* In2Ga3P4Sb in Cm, +2.4% uniaxial strain along [010]: r²SCAN longest distance from P to its first shell of neighbours 2.565 Å, mean transverse strain -0.576 %
* Ga3AlP2SbAs in P1: HSE longest distance from P to its first shell of neighbours 2.436 Å
* In2PAs in Pm, +0.8% biaxial strain in the (001) plane: r²SCAN longest distance from P to its first shell of neighbours 2.588 Å, strain normal to the (001) plane -0.461 %
* Ca5Ga2P4 in Cmce, at 8 GPa: r²SCAN longest distance from P to its first shell of neighbours 2.739 Å, change in volume -15.22 %
* monoclinic C₇H₅P in Pc, under uniaxial strain of +0.5% in the [010] direction: HSE06+D3 longest distance from P to its first shell of neighbours 1.720 Å
* monoclinic C₆H₆IP in P2₁/m, under uniaxial strain of -0.8% in the [010] direction: HSE06+D3 longest distance from P to its first shell of neighbours 1.722 Å
* triclinic C₂₀H₂₀F₆O₄PS₁₂ in P-1, under 6 GPa: r2SCAN+D3(BJ) longest distance from P to its first shell of neighbours 1.620 Å, change in volume -19.16 %
* monoclinic Ca1 O8 P2 Ti1 in C2/m, under biaxial strain of +1.2% in the (100) plane: r²SCAN longest distance from P to its first shell of neighbours 1.557 Å, strain normal to the (100) plane -0.757 %
* triclinic Ge4 P4 Ru1 in P1, under uniaxial strain of -0.75% in the [100] direction: HSE longest distance from P to its first shell of neighbours 2.389 Å, mean transverse strain 0.205 %
* monoclinic As5 Ga6 P1 in Cm, under biaxial strain of -3% in the (010) plane: r²SCAN longest distance from P to its first shell of neighbours 2.359 Å, strain normal to the (010) plane 1.814 %
* monoclinic Cu2 Fr1 Li1 Na2 P2 in C2/m, under 2 GPa: GGA-PBEsol longest distance from P to its first shell of neighbours 2.426 Å, change in volume -10.81 %
* triclinic P1 S4 Sc1 in P-1, under biaxial strain of -2.25% in the (001) plane: r2SCAN+D3(BJ) longest distance from P to its first shell of neighbours 2.052 Å, strain normal to the (001) plane 1.726 %
* InAl3P4 in Amm2: GGA-PBEsol longest distance from P to its first shell of neighbours 2.511 Å
* orthorhombic As1 Ga1 In1 P1 in Pmm2: HSE longest distance from P to its first shell of neighbours 2.543 Å
* triclinic C₄H₈N₃O₄P in P1, under 3 GPa: HSE06+D3 longest distance from P to its first shell of neighbours 1.560 Å, change in volume -12.20 %
* monoclinic Na1 O8 P3 in C2/m, under uniaxial strain of -2% in the [001] direction: HSE longest distance from P to its first shell of neighbours 1.696 Å